DFT results

At the DFT-r2SCAN level, CaLaMg2 (space group P4/mmm) shows a number of electrons in occupied 5d states per La atom of 2.9, a barycentre of the filled part of the La 5d band referenced to the Fermi energy of -1.13 eV, a number of electrons in occupied 4f states per La atom of 0.1 and a barycentre of the filled part of the La 4f band referenced to the Fermi energy of -0.56 eV. At the DFT-r2SCAN level, Ti₂PtAgAl₂ (space group P6̄m2) shows a number of electrons in occupied 3p states per Al atom of 2.6 and a barycentre of the filled part of the Al 3p band referenced to the Fermi energy of -3.25 eV. At the DFT-r2SCAN level, CaZn₁₃ (space group Fm3̄c) shows a number of electrons in occupied 3d states per Zn atom of 10 and a barycentre of the filled part of the Zn 3d band referenced to the Fermi energy of -8.14 eV. At the DFT-r2SCAN level, BaPt5Ga3 (space group Cmcm) shows a number of electrons in occupied 4p states per Ga atom of 2.3 and a barycentre of the filled part of the Ga 4p band referenced to the Fermi energy of -3.77 eV. According to DFT-r2SCAN, ZrPd14Ag (space group P4/mmm) has a number of electrons in occupied 4d states per Zr atom of 2.7, a barycentre of the filled part of the Zr 4d band referenced to the Fermi energy of -3.20 eV, a number of electrons in occupied 4d states per Pd atom of 9.3, a barycentre of the filled part of the Pd 4d band referenced to the Fermi energy of -2.49 eV, a number of electrons in occupied 4d states per Ag atom of 9.8 and a barycentre of the filled part of the Ag 4d band referenced to the Fermi energy of -4.29 eV. According to r2SCAN+rVV10, BiSb₂Se₄ (space group Cmcm) has a number of electrons in occupied 6s states per Bi atom of 2.0, a barycentre of the filled part of the Bi 6s band referenced to the Fermi energy of -11.34 eV, a number of electrons in occupied 6p states per Bi atom of 2.5, a number of electrons in occupied 5s states per Sb atom of 1.9, a barycentre of the filled part of the Sb 5s band referenced to the Fermi energy of -9.14 eV and a number of electrons in occupied 5p states per Sb atom of 2.5. According to r2SCAN+U, Mn(VO)2(PO4)2·4H2O (space group I4/m) has a number of electrons in occupied 3d states per Mn atom of 5.1, a band center ε_3d − E_VBM of occupied Mn states of -2.14 eV, a number of electrons in occupied 3d states per V atom of 3.0, a band center ε_3d − E_VBM of occupied V states of -3.44 eV, a number of electrons in occupied 1s states per H atom of 0.4 and a band center ε_1s − E_VBM of occupied H states of -8.06 eV. According to DFT-r2SCAN, VWAl (space group Cmcm) has a number of electrons in occupied 3d states per V atom of 3.9, a barycentre of the filled part of the V 3d band referenced to the Fermi energy of -1.91 eV, a number of electrons in occupied 5d states per W atom of 5.1, a barycentre of the filled part of the W 5d band referenced to the Fermi energy of -2.46 eV, a number of electrons in occupied 3p states per Al atom of 2.3 and a barycentre of the filled part of the Al 3p band referenced to the Fermi energy of -4.02 eV. At the r2SCAN+U level, La₂FePdO₆ (space group C2/m) shows a number of electrons in occupied 4d states per Pd atom of 8.2, a band center ε_4d − E_VBM of occupied Pd states of -3.61 eV, a number of electrons in occupied 2p states per O atom of 4.9 and a band center ε_2p − E_VBM of occupied O states of -3.59 eV. At the DFT-r2SCAN level, CuNiCo4Se8 (space group F-43m) shows a number of electrons in occupied 4p states per Se atom of 4.5 and a barycentre of the filled part of the Se 4p band referenced to the Fermi energy of -3.94 eV. At the r2SCAN+rVV10 level, C₅H₄BaN₂O₅ (space group P1̄) shows a number of electrons in occupied 5p states per Ba atom of 6.0, a band center ε_5p − E_VBM of occupied Ba states of -10.09 eV, a number of electrons in occupied 2p states per C atom of 2.4, a band center ε_2p − E_VBM of occupied C states of -4.92 eV, a number of electrons in occupied 2p states per O atom of 4.8 and a band center ε_2p − E_VBM of occupied O states of -2.79 eV. At the r2SCAN+U level, BaNdFe₂O₅ (space group P4/mmm) shows a number of electrons in occupied 5p states per Ba atom of 5.9, a band center ε_5p − E_VBM of occupied Ba states of -12.76 eV, a number of electrons in occupied 5d states per Nd atom of 1.3, a band center ε_5d − E_VBM of occupied Nd states of -4.51 eV, a number of electrons in occupied 3d states per Fe atom of 5.9 and a band center ε_3d − E_VBM of occupied Fe states of -6.12 eV. At the DFT-r2SCAN level, Ta₅Mo₄Rh (space group P4/mmm) shows a number of electrons in occupied 5d states per Ta atom of 3.8, a barycentre of the filled part of the Ta 5d band referenced to the Fermi energy of -2.41 eV, a number of electrons in occupied 4d states per Mo atom of 5.3, a barycentre of the filled part of the Mo 4d band referenced to the Fermi energy of -2.15 eV, a number of electrons in occupied 4d states per Rh atom of 8.2 and a barycentre of the filled part of the Rh 4d band referenced to the Fermi energy of -3.51 eV. At the r2SCAN+U+rVV10 level, CrRhCl₆ (space group C2) shows a number of electrons in occupied 3d states per Cr atom of 4.5, a band center ε_3d − E_VBM of occupied Cr states of -2.72 eV, a number of electrons in occupied 4d states per Rh atom of 7.6, a band center ε_4d − E_VBM of occupied Rh states of -2.17 eV, a number of electrons in occupied 3p states per Cl atom of 5.3 and a band center ε_3p − E_VBM of occupied Cl states of -2.93 eV. According to r2SCAN+rVV10, C₁₂H₄B₂Br₂Cl₄ (space group C2/c) has a number of electrons in occupied 3p states per Cl atom of 5.1 and a band center ε_3p − E_VBM of occupied Cl states of -3.01 eV. According to r2SCAN+rVV10, C₁₀H₇N₅O₂ (space group Cc) has a number of electrons in occupied 2p states per N atom of 3.1 and a band center ε_2p − E_VBM of occupied N states of -5.50 eV.